formula, space group, system, method, remark, result
Ge(100)-(2×1):Cl (one Cl per dimer atom) with 1.6 O per nm² adsorbed, -, "reaction H2O(g) → O(surface) + H2(g), A = 1.28 nm² per surface cell", HSE06//r²SCAN+rVV10, "r2SCAN+rVV10 missed its lab check on metals; a rebuilt layer, which a real surface needn't reach", "cumulative average reaction energy up to this coverage, starting from zero 0.30 eV"
pristine Al(111), -, "band of the bend of CH bonded to Al and two C (mixed with the bend of CH bonded to two C; one mode per cell) at the reacting site after the step RuCp2 → Ru(C5H5)* + C5H5*, A_cell = 1.1 nm²", r²SCAN+rVV10, such values missed their lab check in r2SCAN+rVV10; the product may have lower forms, vibrational frequency in the harmonic approximation 735 1/cm; harmonic vibrational frequency upon H-to-D isotopic substitution 548 1/cm
bare Au(111) surface, -, "C atom (in CH3; bonded to 3 H, and to Au of the surface) of the adsorbed product of the step AlMe3 → AlMe2* + Me*, at a coverage of 0.86/nm²", r²SCAN+rVV10, the real surface's full reconstruction is left out; the product may have lower forms, internuclear distance of the carbon-hydrogen bond 1.09 Å; r(C_ads–Au_surf) 2.11 Å; height h above the top non-H atom of the adsorbate-free slab 2.3 Å
wurtzite gallium mononitride, "P63mc, #186", "complex formed by a lithium interstitial and a substitutional lithium impurity at the gallium site, lowest-energy structure taken separately for each charge", r2SCAN, not checked against measurements, "min eig(Pij), elastic dipole tensor, q = -1, EF − E_VBM = 0 (positive for expansion) 3.3 eV; middle principal elastic dipole moment at charge -1, Fermi level at VBM (sign convention: positive expands the crystal) 4.1 eV; largest principal value of the elastic dipole tensor in charge state -1 with the Fermi level at the VBM (positive for lattice expansion) 6.4 eV"
(101)-oriented alpha-cristobalite SiO2 with a silanol number of 4.9 OH/nm2 (all single silanols), -, "reaction O-H* + Al(NMe2)3 → O-Al(NMe2)2* + HNMe2 (first ligand exchange), lateral cell size 1.63 nm²", HSE06-D3(BJ)//r²SCAN+rVV10, "r2SCAN+rVV10 missed its lab check on barriers; no saddle was found; the barrier from the intact adsorbed state is unknown; the path ends above the lowest product, and the step's own rise may be far lower", "overall activation energy (maximum energy increase from any state to any later state, including desorption) 1.78 eV"
rhombohedral diantimony tritelluride, -, "tungsten interstitial, dopant-favourable growth limit, μ_W − μ_W(elemental) = 0 eV", r²SCAN+rVV10 with HSE06 band edges, an unsure finite-size correction; a lower state may be missing; the defect may not keep this charge in a larger cell; not checked against measurements, defect formation energy at the valence band maximum (q = -2) 3.93 eV
reaction Hf(NH3)CpCl2* → HfCpCl2* + NH3* on Hf/N-terminated HfN(100), -, -, RPBE//rev-vdW-DF2, -, "forward barrier Ea,fwd, referenced to the adsorbed reactant 0.10 eV"
zincblende GeSi, "F-43m, #216", "nitrogen interstitial, ordered approximant, net defect charge +1 e, 1×10²⁶ defects/m³, e-ph scattering omitted", r²SCAN + T-matrix and Boltzmann transport, "this method missed its lab check on dopants that give free carriers; rough, as its electronic state depends on the k-points; the real, disordered material conducts heat much less well", phonon thermal conductivity at 200 K 54.5 W/(m·K); phonon thermal conductivity at 400 K 33.8 W/(m·K); phonon thermal conductivity at 600 K 26.2 W/(m·K)
second transition state in the aqueous cleavage of the Si-O bond of Si(OH)3-OAs(OH)2 (a cluster model of arsenic-doped oxide) by H3PO4 with H3O⁺, -, "3 further explicit waters, etchant at 1 mol/L, its parts already together, associative path; at this point: Si-O breaks and 2 H transfers", B3LYP-D4/C-PCM, -, interatomic distance r(Si-O) for the bond to the departing group 1.835 Å; abs(ν_imag) 709 1/cm
CH2CCHC* dissociation into CH2C* and CHC* on C-precovered Ir(111) (3.9 C/nm²), -, lateral cell area: 1.03 nm², harmonic transition-state theory on optB88-vdW//rev-vdW-DF2, "the same calculation in rev-vdW-DF2 missed its lab check on clean surfaces' barriers; the layer rearranges into a higher form than its reference, and a lower one may exist; the search may have missed a lower arrangement of the layer", "200 °C forward rate constant, log10(k/s⁻¹) -3.0; 300 °C forward rate constant, log10(k/s⁻¹) 0.0; 400 °C forward rate constant, log10(k/s⁻¹) 2.1; log10 of the reverse reaction rate per site in s⁻¹ at unit coverages and 300 °C 4.1"
"amorphous mixed oxide of indium, gallium and zinc in the atomic proportions 1:1:2", -, "O atom (bonded to 1 In, 1 Ga and 1 Zn; 3.80 Å from the defect) at interstitial H (charge +1; as a hydroxyl; nearest metals Zn at 2.4 Å, In at 2.6 Å, In at 2.7 Å, Zn at 2.9 Å and Zn at 3.0 Å)", r2SCAN, such values missed their lab check; a learned potential made the glass, C_Q(¹⁷O) 3.37 MHz; electric field gradient asymmetry parameter 0.79
adsorbed cyclo[CH2CH2CH2CH2CH2] on the Al-terminated NiAl(100) surface, -, -, optB88-vdW//rev-vdW-DF2, the same calculation in rev-vdW-DF2 missed its lab check, ΔE_ads (negative for stable adsorption) -0.47 eV; formation energy relative to CH4(g) and H2(g) 3.01 eV